Calculated properties

* Cs<sub>2</sub>CaCl<sub>4</sub> in I4/mmm, no. 139: LDA calculated E<sub>g</sub> 4.73 eV